First-principles data

antiperovskite Co₃ZnC
functional: DFT (PBEsol)
net magnetization: 0.20 μB per atom

MnS in R-3m, -2.25% biaxial strain in the (0001) plane, other dimensions held
functional: DFT (PBE)
maximum zone-centre phonon frequency ω_max of the modelled cell: 298.2 cm-1
largest local magnetic moment (spin contribution): 4.079 Bohr magnetons
energy difference ΔE with respect to the unstrained lattice: 10.64 meV/atom
half-trace of the in-plane stress tensor (compression negative): -4.436 GPa
expt.: unstrained MnS (α, Fm-3m): ordered moment 5 μB (for Mn, 4.2 K)